When PbCd2Hg2Se5 (I-4m2) is calculated with DFT (PBEsol) (remark: without LO-TO splitting), the highest optical phonon frequency at Γ is 179 cm⁻¹.